Calculated properties

| crystal | system | theory | remark | result |
|---|---|---|---|---|
| free-standing (001) slab of polar orthorhombic (Pca21) HfO₂ with 6 cation layers | polar axis [001], substitutions of 2 Cl for one O, 1 per side per 26 Å², surfaces named by the polarization before relaxation | r²SCAN on r²SCAN+rVV10 geometries | not checked against measurements; the film left that phase as it relaxed, and what it became depends on the search; rough, as the bare film leaves this phase | energy change from the bare film (per O replaced by 2 Cl, taking up HCl and giving off H2O, negative if favorable) -0.616 eV |
| free-standing (101) slab of polar orthorhombic (Pca21) ZrO₂ with 8 cation layers | c as the polar axis, biaxial strain of -1.5%, OH⁻/H⁺ adsorbed on the positive/negative polar surfaces, 1 each per 36 Å² | r²SCAN+rVV10 | not checked against measurements; rough, as the bare film leaves this phase | energy change from the bare film (per pair of charges put on the faces, taking up H2O, negative if favorable) -3.126 eV |
| T-phase (P42/nmc) Hf₀.₅Zr₀.₅O₂ (112) film with 8 layers of metal ions and vacuum on both sides | indices defined for lattice constants 3.6, 3.6, 5.2 Å, hafnium and zirconium occupying alternate planes, double-sided adsorption with 3 H₂O per side in a 37 Å² cell | r²SCAN on r²SCAN+rVV10 geometries | the same calculation in r2SCAN+rVV10 missed its lab check; it may have no barrier to the lower form; rough, as the bare film leaves this phase; only metastable | energy change from the bare film (per H2O taken up, negative if favorable) -1.416 eV |